Calculated properties

We ran HSE06 at r2SCAN's lattice on V_Te–Hᵢ in zinc-blende cadmium(II) telluride (F4̄3m) (C2v-symmetric defect, net charge +1) and found that its average distance between the defect H and its 2 neighbouring Cd atoms in a supercell of 64 lattice sites sampled at a single k-point is 1.953 angstrom.